Simulation summary

Calculations on Al4GeO8 in C2/m with r²SCAN yield a static dielectric constant of 8.3. With SevenNet-0 (machine-learned potential), we obtain for GaB2P3 in P3m1 an atomic volume of 14.1 Å^3/atom.